Simulation summary

Formula, Symmetry, Case, Theory, Remark, Result
tetragonal FeRh4La2Sb3, "P-4m2, tetragonal", in the unit cell of La2Rh4FeAs3, revTPSS, -, D(E) averaged from about 0.2 eV below to about 0.2 eV above EF 0.587 states/eV per atom; degree of spin polarisation around EF -11.42 %; largest atomic spin magnetic moment 2.737 μB
Ta4SeS11, Pm, -, r²SCAN+D3(BJ), -, cell volume per atom 18.9 Å³/atom
orthorhombic In3B2AsSb4, "Imm2, orthorhombic", -, r2SCAN, -, cell volume per atom 26.5 Å³/atom
monoclinic Y2Co2CPb2, "C2/m, monoclinic", -, PET-OMat-S (machine-learned potential), -, cell volume per atom 19.7 Å³/atom
hexagonal SnCoCd2, "P6_3/mmc, hexagonal", -, SevenNet-l3i5 (machine-learned potential), -, bulk modulus 77 GPa
orthorhombic AuYOS, "Cmme, orthorhombic", "ε_biax = +2% in the (001) plane, all other strains zero", B3LYP, -, calculated smallest valence-to-conduction band gap at the same k-point 1.819 eV
La12NiAuIn4, P-62m, -, r²SCAN+rVV10, -, formation energy per atom -0.44 eV per atom
triclinic C12H16NiO2S8, "P-1, triclinic", P = 4 GPa, rVV10, doubtful, hole effective mass mh* harmonically averaged over directions 1.220 m_0
rhombohedral Sn3Ge3Pb2, "R3m, rhombohedral", -, PET-MAD-S 1.6 (machine-learned potential), without LO-TO splitting, top zone-centre optical mode 241 cm⁻¹
PbSnTe2, Amm2, -, r²SCAN+SOC, -, D(E) averaged from about 0.2 eV below to about 0.2 eV above EF 0.026 states/eV per atom
monoclinic SnTiHfS6, "Cm, monoclinic", -, LDA, -, calculated band-gap energy 0.39 eV
monoclinic C6H9TlF3NO, "P2_1/c, monoclinic", -, HSE06+D3(BJ), -, cell volume per atom 10.1 Å³/atom
cubic Ni4PdTi, "F-43m, cubic", "+2.4% uniaxial deformation along [001], cell otherwise fixed", r2SCAN, -, D(E) averaged from about 0.2 eV below to about 0.2 eV above EF 0.987 states/eV per atom; strain-induced change in total energy 6.414 meV/atom; longitudinal stress in uniaxial tension (+) or compression (−) 7.394 GPa
monoclinic AuPtS2, "P2/m, monoclinic", -, r2SCAN, -, mean S-site bond distance (CN = 3) 2.353 Å
BaIrF6, R-3m, +3% uniaxial strain along [11-20], r²SCAN-L, -, calculated band-gap energy 0.00 eV
tetragonal TiCaO3, "P4/mbm, tetragonal", -, r2SCAN, -, hole effective mass mh* harmonically averaged over directions 1.134 m_0; median energy of optical transitions 6.270 eV
tetragonal Pd6IrCr, "P4/mmm, tetragonal", -, r2SCAN, doubtful, C13 157.2 GPa; C33 248.8 GPa; C44 99.72 GPa; largest atomic spin magnetic moment 3.554 μB; Poisson's ratio (Voigt–Reuss–Hill average) 0.331; longitudinal wave speed cL in a polycrystal 4.800 km/s
orthorhombic Sn2Ba3O7, "Cmmm, orthorhombic", "(100) biaxial strain, ε = -2.4%", HSE06, -, longest Ba–X distance (X = first-shell neighbor) 2.937 Å
monoclinic CaSeF6, "C2/m, monoclinic", -, MS2, doubtful: it includes the strain energy of another functional's geometry, formation energy per atom -2.36 eV per atom
Fe5Co6Ga, Cmmm, +1.5% shear strain between [001] and [010], HSE06, -, calculated band-gap energy 0.00 eV
rhombohedral InLiKAs, "R3m, rhombohedral", -, r2SCAN, -, mass per unit volume 3.501 g cm⁻³; average nearest-neighbor distance 2.874 Å; lattice parameter a 4.315 Å; unit-cell edge length c 20.81 Å; mean In-site bond distance (CN = 6) 2.970 Å
MgCoSn2, Cmcm, -, PBEsol+DMFT, -, largest local d moment surviving at long times in the paramagnet 0.116 μB; highest instantaneous on-site magnetic moment of the d electrons 1.343 μB; effective mass enhancement 1.252
monoclinic Ag2Sr2SeTeF2, "Cm, monoclinic", -, SevenNet-0 (machine-learned potential), -, isotropic aggregate VS 1.613 km/s; elastic Debye temperature θD 192.7 K
Ca4Ni4Cd, C2/m, -, LDA, doubtful: it includes the strain energy of another functional's geometry, formation energy per atom -0.13 eV per atom